Calculated properties

## InGa2N3 (R3), +2.4% biaxial strain in the (0001) plane
GFN1-xTB (tight binding) results
strain energy Es: 8.701 meV per atom
average in-plane stress (σxx + σyy)/2 (tensile > 0): 3.942 GPa

## PtSSe, 2D sheet, under an in-plane biaxial strain of +2%
PBE results
strain energy Es: 8.708 meV per atom
average in-plane stress (tensile positive): 1.889 N/m

## PbMgO₂, 2D sheet, under an in-plane biaxial strain of +1.5%
RPBE results
strain energy Es: 4.437 meV per atom
average in-plane stress (tensile positive): 1.182 N/m

## Nb₂HfPb₃O₉ (Cmmm), -3% isotropic strain within the (001) plane
MACE-MPA-0 (machine-learned potential) results
strain energy Es: 26.53 meV per atom
average in-plane stress (σxx + σyy)/2 (tensile > 0): -10.75 GPa

## B27 titanium monosilicide, +1.6% [001] uniaxial strain
MACE-MPA-0 (machine-learned potential) results
strain energy Es: 2.703 meV per atom
tension-positive uniaxial stress: 3.678 GPa

## yellow indium triiodide, -3% isotropic strain within the (001) plane
rev-vdW-DF2 results
strain energy Es: 3.622 meV per atom
average in-plane stress (σxx + σyy)/2 (tensile > 0): -0.477 GPa

## Sn₂ZrHfPb₄O₁₂ (Amm2), +0.5% isotropic strain within the (100) plane
r2SCAN results
remark: doubtful: it includes the strain energy of another functional's geometry
strain energy Es: 0.100 meV per atom

## LaRh2As2 (P4/nmm), +0.75% biaxial strain in the (001) plane
PET-OMAD-S (machine-learned potential) results
strain energy Es: 1.225 meV per atom
average in-plane stress (σxx + σyy)/2 (tensile > 0): 1.023 GPa

## NbAlCr₂Se₆ (R3), -0.75% isotropic strain within the (0001) plane
PET-OMat-S (machine-learned potential) results
strain energy Es: 0.842 meV per atom
average in-plane stress (σxx + σyy)/2 (tensile > 0): -0.866 GPa

## Hg₂Zn₂Se₃Te (Pm), +2.4% [100] uniaxial strain
r2SCAN results
strain energy Es: 3.834 meV per atom
tension-positive uniaxial stress: 1.891 GPa

## rutile-type silicon dioxide, -3% [100] uniaxial strain
BKS (force field) results
strain energy Es: 11.33 meV per atom
tension-positive uniaxial stress: -15.77 GPa

## Sn₂Au₃Cu₃ (P6̄m2), +1.6% isotropic strain within the (101̄0) plane
MACE-MPA-0 (machine-learned potential) results
strain energy Es: 0.934 meV per atom
average in-plane stress (σxx + σyy)/2 (tensile > 0): 0.553 GPa

## MoWTe₄, 2D sheet, in-plane uniaxial ε = -1.5%, ⊥ shortest lattice translation
PBEsol results
strain energy Es: 2.339 meV per atom
uniaxial stress as force per unit width (positive for tension): -1.435 N/m

## Sn4SiGe3 (P3m1), -1.5% biaxial strain in the (0001) plane
r2SCAN results
strain energy Es: 5.724 meV per atom
average in-plane stress (σxx + σyy)/2 (tensile > 0): -2.199 GPa

## W3MoS8, sheet, -1% uniaxial strain in its plane, at right angles to a shortest lattice vector
GFN1-xTB (tight binding) results
strain energy Es: 0.994 meV per atom
uniaxial stress as force per unit width (positive for tension): -1.079 N/m

## petedunnite (ZnCaSi₂O₆) (C2/c), [100]–[010] shear strain: +1.5%
PET-OMat-S (machine-learned potential) results
strain energy Es: 0.359 meV per atom
stress in shear: 0.642 GPa

## MoW (Pmmm), under biaxial strain of -4.5% in the (100) plane, other dimensions fixed
MACE-MPA-0 (machine-learned potential) results
strain energy Es: 189.1 meV per atom
average in-plane stress (σxx + σyy)/2 (tensile > 0): -47.28 GPa

## chalcopyrite MgSiN2 (I-42d), -3.6% biaxial strain in the (001) plane, other dimensions held
LDA results
strain energy Es: 38.99 meV per atom
average in-plane stress (σxx + σyy)/2 (tensile > 0): -17.90 GPa

## Ag2CuAl2 (Immm), +1% biaxial strain in the (001) plane
PET-MAD-S 1.6 (machine-learned potential) results
strain energy Es: 1.365 meV per atom
average in-plane stress (σxx + σyy)/2 (tensile > 0): 1.425 GPa

## Ir₃TiO₈ (Cmmm), +2% [001] uniaxial strain, lateral dimensions fixed
PBEsol results
remark: doubtful
strain energy Es: 6.606 meV per atom

## SnTiBa₂O₆ (Pmm2), -2% isotropic strain within the (001) plane
PBE results
strain energy Es: 10.70 meV per atom
average in-plane stress (σxx + σyy)/2 (tensile > 0): -6.109 GPa

## tantalum dioxide fluoride (P4₂/mmc), -2.4% isotropic strain within the (100) plane
LDA results
strain energy Es: 35.92 meV per atom
average in-plane stress (σxx + σyy)/2 (tensile > 0): -17.63 GPa

## ferroelectric LN, -1% [112̄0] uniaxial strain
PET-OMAD-S (machine-learned potential) results
strain energy Es: 0.610 meV per atom
tension-positive uniaxial stress: -1.789 GPa

## Cr₄Mo₄CN₇ (P3m1), +1% isotropic strain within the (0001) plane
MACE-MPA-0 (machine-learned potential) results
strain energy Es: 3.838 meV per atom
average in-plane stress (σxx + σyy)/2 (tensile > 0): 6.506 GPa